a 2-atom Ta cluster on Ru(0001), with a full layer of H in fcc hollows, lowest form found, including any reaction with the surface / r2SCAN+rVV10 (remark: it reacts with the surface, and a lower structure may well be missing) / shortest Ta-Ta bond length in the cluster: 2.78 Å / shortest distance to a surface H atom: 1.93 Å / net atomic charge summed over the cluster, Bader method: 2.82 e / ms of the cluster (Hirshfeld, net): 0.0 Bohr magnetons / binding energy of the cluster to the surface, relative to the free cluster in the same frozen geometry (positive if bound): 12.22 eV
tantalum cluster containing 5 atoms, supported on tungsten(110), minimum-energy piled-up or vertical arrangement / r2SCAN+rVV10 / shortest Ta-Ta bond length in the cluster: 2.46 Å / shortest distance to a surface W atom: 2.48 Å / net atomic charge summed over the cluster, Bader method: 1.13 e / ms of the cluster (Hirshfeld, net): 0.0 Bohr magnetons / binding energy of the cluster to the surface, relative to the free cluster in the same frozen geometry (positive if bound): 20.91 eV
Ta_2 on single-layer MoS2, most stable horizontal arrangement / r2SCAN+rVV10 / shortest Ta-Ta bond length in the cluster: 2.37 Å / shortest distance to a surface S atom: 2.30 Å / net atomic charge summed over the cluster, Bader method: 1.27 e / ms of the cluster (Hirshfeld, net): 0.5 Bohr magnetons / binding energy of the cluster to the surface, relative to the free cluster in the same frozen geometry (positive if bound): 3.85 eV
tantalum cluster containing 4 atoms, supported on molybdenum(110), minimum-energy piled-up or vertical arrangement / r2SCAN+rVV10 / shortest Ta-Ta bond length in the cluster: 2.56 Å / shortest distance to a surface Mo atom: 2.56 Å / net atomic charge summed over the cluster, Bader method: 0.80 e / ms of the cluster (Hirshfeld, net): 1.4 Bohr magnetons / binding energy of the cluster to the surface, relative to the free cluster in the same frozen geometry (positive if bound): 13.66 eV
a 5-atom Ta cluster on bare Si(100), with buckled dimers (p(2×2)), lowest flat-lying form / r2SCAN+rVV10 (remark: an atom lies within the surface; the flat form isn't level) / shortest Ta-Ta bond length in the cluster: 2.76 Å / shortest distance to a surface Si atom: 2.48 Å / net atomic charge summed over the cluster, Bader method: 2.64 e / ms of the cluster (Hirshfeld, net): 0.8 Bohr magnetons / binding energy of the cluster to the surface, relative to the free cluster in the same frozen geometry (positive if bound): 16.95 eV
5-atom Ta cluster on clean beta-phase Mo2N(001), most stable horizontal arrangement / GGA-PBEsol / shortest Ta-Ta bond length in the cluster: 2.65 Å / shortest distance to a surface N atom: 1.98 Å / net atomic charge summed over the cluster, Bader method: 1.43 e / ms of the cluster (Hirshfeld, net): 0.0 Bohr magnetons / binding energy of the cluster to the surface, relative to the free cluster in the same frozen geometry (positive if bound): 21.49 eV
Ta_6 cluster on the clean MgO(100) surface, most stable horizontal arrangement / r2SCAN+rVV10 (remark: the flat form isn't level) / shortest Ta-Ta bond length in the cluster: 2.31 Å / shortest distance to a surface O atom: 2.07 Å / net atomic charge summed over the cluster, Bader method: -0.24 e / ms of the cluster (Hirshfeld, net): 0.0 Bohr magnetons / binding energy of the cluster to the surface, relative to the free cluster in the same frozen geometry (positive if bound): 8.12 eV